According to DFT-r2SCAN, CeS5U2 (Pna21) has a site-resolved magnetic moment (Ce) of 1.02 μB. At the DFT-r2SCAN level, Ni5Rh2V (Pbam) shows a site-resolved magnetic moment (V) of -0.58 μB and a site-resolved magnetic moment (Rh) of 0.39 μB. At the r2SCAN+rVV10 level, RbS8Tl2U3 (R3m) shows a site-resolved magnetic moment (U) of 1.68 μB. At the r2SCAN+rVV10 level, Br6NaNpPb (P-31c) shows a site-resolved magnetic moment (Np) of 3.76 μB. According to DFT-r2SCAN, CoPd5 (Cmmm) has a site-resolved magnetic moment (Co) of 2.36 μB. At the DFT-r2SCAN level, Co4Ti3V (P4/mmm) shows a site-resolved magnetic moment (V) of 0.74 μB. At the DFT-r2SCAN level, Co6CrV (P-6m2) shows a site-resolved magnetic moment (V) of -1.33 μB and a site-resolved magnetic moment (Cr) of -2.57 μB. According to r2SCAN+U, Bi2CeO4Te (P4/mmm) has a site-resolved magnetic moment (Ce) of 0.10 μB. According to DFT-r2SCAN, BaCrN4Pu (P-1) has a site-resolved magnetic moment (Cr) of 0.12 μB and a site-resolved magnetic moment (Pu) of 3.64 μB. At the DFT-r2SCAN level, Cd2Gd (P6/mmm) shows a site-resolved magnetic moment (Gd) of 7.36 μB. According to r2SCAN+U, FeIrO6Ti (P-31c) has a site-resolved magnetic moment (Fe) of 3.97 μB, a site-resolved magnetic moment (Ti) of 0.05 μB, a site-resolved magnetic moment (Ir) of -0.67 μB and a site-resolved magnetic moment (O) of -0.06 μB. According to DFT-r2SCAN, NiRhZn (P-3m1) has a site-resolved magnetic moment (Rh) of 0.43 μB. At the DFT-r2SCAN level, Fe2NiV (R-3m) shows a site-resolved magnetic moment (Fe) of 2.52 μB and a site-resolved magnetic moment (Ni) of 0.20 μB. At the DFT-r2SCAN level, FeOsSc (Imma) shows a site-resolved magnetic moment (Sc) of -0.35 μB, a site-resolved magnetic moment (Fe) of 2.74 μB and a site-resolved magnetic moment (Os) of 0.34 μB. At the DFT-r2SCAN level, AuMn5S8 (F-43m) shows a site-resolved magnetic moment (Au) of -0.16 μB. At the DFT-r2SCAN level, AuBa8Mg2 (C2/m) shows a site-resolved magnetic moment (Mg) of 0.10 μB and a site-resolved magnetic moment (Au) of -0.04 μB. According to DFT-r2SCAN, GaMn2Ta (P4/mmm) has a site-resolved magnetic moment (Mn) of 2.80 μB, a site-resolved magnetic moment (Ta) of -0.80 μB and a site-resolved magnetic moment (Ga) of -0.10 μB. According to DFT-r2SCAN, CoInY2 (P4/mmm) has a site-resolved magnetic moment (Y) of -0.14 μB, a site-resolved magnetic moment (Co) of 1.67 μB and a site-resolved magnetic moment (In) of 0.04 μB. At the r2SCAN+U+rVV10 level, Cl9Cs3Cu2Mn (P-3m1) shows a site-resolved magnetic moment (Cu) of -0.51 μB and a site-resolved magnetic moment (Mn) of 4.32 μB. According to r2SCAN+U+rVV10, Cs3VCl6 (P21/c) has a site-resolved magnetic moment (V) of 1.76 μB. At the r2SCAN+U level, Cr3MnO16P4 (Pm) shows a site-resolved magnetic moment (Mn) of 3.29 μB. According to DFT-r2SCAN, Pu2BrF4 (R-3m) has a site-resolved magnetic moment (Pu) of 4.84 μB. According to r2SCAN+rVV10, F6H6O2U (C2/m) has a site-resolved magnetic moment (U) of 1.65 μB. According to DFT-r2SCAN, Y6MnSn2 (P-62m) has a site-resolved magnetic moment (Mn) of 4.00 μB and a site-resolved magnetic moment (Sn) of 0.05 μB.